Computed values

compound & space group & system & theory & remark & result \\
\hline
Ti2ZnN MAX phase & - & (10-10) facet, 10.3 Å film & DFT-PBEsol & - & density of states N(E) averaged over approximately EF ± 0.2 eV 0.675 states/eV per atom \\
vacancy-ordered double perovskite rubidium hafnium chloride & - & Ta dopant on a Hf site, 1 in 4 & BLYP & doubtful: it includes the strain energy of another functional's geometry & ΔE_sub 3.33 eV \\
Ni6SbTe2 & I4mm & (100) surface, 7.5 Å film & BEEF-vdW & - & work function φ 4.74 eV \\
Nb14WRh & Cmmm, no. 65 & neutral W-on-Nb antisite defect (site 4 of 6), 32-atom cell & DFT-r2SCAN & - & average outward breathing displacement of the defect's nearest neighbours -0.026 Å; largest host-atom relaxation distance 0.044 Å \\